amorphous SiO₂ bearing 1.4 free OH groups per nm², ligand transfer O* + GeF4 → O-GeF3* + F*, which hands F to a top Si atom (originally bonded to 4 O), 1.45 nm² cell by ωB97M-V//r2SCAN+rVV10 with a CCSD(T) cluster correction (remark: not checked against measurements; a higher saddle may lie on the way; one patch of a glass that a learned potential made; the saddle covers only a later part of the step; the site is in a strained three-membered ring; the surface is metastable, as it has a lower form) → activation energy E_a, referenced to the adsorbed state 0.66 eV, TS energy relative to separated reactants 0.13 eV, overall activation barrier (maximum energy increase from any state to a subsequent one) 0.66 eV